Calculated properties

| Crystal | Symmetry | Case | Theory | Result |
|---|---|---|---|---|
| MgCdZn2S4 | Amm2, orthorhombic | - | evGW@r2SCAN | calculated minimum vertical band gap 3.686 eV |
| CaMg2Sb2 | P-3m1 | +1.5% uniaxial strain along [11-20], other dimensions held | revPBE0 | calculated minimum vertical band gap 2.599 eV |
| YLuO3 | Pnma, orthorhombic | biaxially strained by +4.5% in the (001) plane | r²SCAN | volume per atom 14 Å³ per atom |
| Ta2NbWRu2 | Cmmm, orthorhombic | at p = 20 GPa | PBEsol+DMFT | maximum long-time d-shell magnetic moment in the paramagnetic phase 0.074 Bohr magnetons; instantaneous d-shell moment (maximum over sites) 1.703 Bohr magnetons; QP mass enhancement 1.087 |